Q: What does r²SCAN+rVV10 give for PdGeSe3 (C2/m)?
A: The average on-site IFC (Pd) is 175 N/m, the average on-site IFC (Ge) is 212 N/m and the average on-site IFC (Se) is 142 N/m.